DFT results

harmonic transition-state theory on rev-vdW-DF2 run on N2O* decomposition to NO* + N* over Mo(110) in the presence of coadsorbed ethylcyclopentadienyl (EtCp) at 2.3 nm⁻², lateral cell area: 1.75 nm² (remark: this method missed its lab check on clean surfaces' barriers) finished: log10 of the backward rate constant in s⁻¹ (300 °C, per site at unit coverages) = -6.3, log10 of the reaction probability per collision from the gas (300 °C, if the layer doesn't block it) = 0.0
harmonic transition-state theory on optB88-vdW//rev-vdW-DF2 run on reaction Ir(EtCp)(cod)* + O* → Ir(cod)* + cyclo[C(CH2CH3)(O)CHCHCHCH]* on Ir(211), cod: 1,5-cyclooctadiene (remark: the same calculation in rev-vdW-DF2 missed its lab check on barriers; the saddle is only one stage's, and another may be higher; the barrier may be far too high, as the path may not begin at the reactant's lowest pose; DFT didn't follow the whole path) finished: log10 of the backward rate constant in s⁻¹ (300 °C, per site at unit coverages) = -11.1
harmonic transition-state theory on RPBE//rev-vdW-DF2 run on reaction Rh(MeCp)(chd)* + O* → Rh(cyclo[C(CH2)CHCHCHCH])(chd)* + OH* on Rh(111), chd: 1,3-cyclohexadiene (remark: an adsorbate's ring lies on the surface, and has nearly left its metal) finished: log10 of the backward rate constant in s⁻¹ (300 °C, per site at unit coverages) = -2.8
harmonic transition-state theory on optB88-vdW//rev-vdW-DF2 run on the reaction Ru(cyclo[CCHCHCHCH])(C2H5)(CO)2* → Ru(C2H5)(CO)2* + cyclo[CCHCHCHCH]* on Ru(10-11) (remark: the same calculation in rev-vdW-DF2 missed its lab check on barriers) finished: log10 of the backward rate constant in s⁻¹ (300 °C, per site at unit coverages) = 7.6
harmonic transition-state theory on optB88-vdW//rev-vdW-DF2 run on surface reaction Al(CH3)2Cl(ads) → Al(CH3)2(ads) + Cl(ads) on Al/Ni-terminated NiAl(110) initially covered with CH3 at 7.5 per nm², lateral cell area: 0.94 nm² (remark: the same calculation in rev-vdW-DF2 missed its lab check on clean surfaces' barriers; the layer rearranges into a higher form than its reference, and a lower one may exist; an adsorbed state may be short-lived; the layer has a lower arrangement that the search missed; the barrier may be far too high, as the path may not begin at the reactant's lowest pose) finished: log10 of the backward rate constant in s⁻¹ (300 °C, per site at unit coverages) = 3.8